Compound	Symmetry	System	Functional	Result
TlYSe2	No. 166	gap: HSE06, wavelength: 589, thickness: 500	r2SCAN+rVV10 with independent particles and HSE06's gap, at 589 nm	refractive index at 589 nm 2.99; birefringence at 589 nm 0.140
chalcopyrite-type CuPN2	-	-	the RPA on the volume (on PBEsol's orbitals)	volume by the RPA 9.64 Å³ per atom
ZnSiF6	No. 148	-	r2SCAN meta-GGA	net magnetic moment 0.00 μB per atom
Cr2MoO6	P42/mnm	-	DFT (PBE)	density 5.26 g/cm³; energy above competing phases 22 meV/atom; cohesive energy 5.65 eV/atom
CeNiC2	No. 38	-	DFT (PBE)	density 7.07 g/cm³; energy above competing phases 4 meV/atom; cohesive energy 6.45 eV/atom; states at Fermi level 1.50 per eV per atom
P2Te3	No. 8	-	r2SCAN+D4	density 4.86 g/cm³
Ru2Ir2Zn	No. 164	-	r2SCAN meta-GGA	bulk modulus 294 GPa
LiAuI3Br	No. 7	-	r2SCAN+rVV10	volume 31.5 Å³ per atom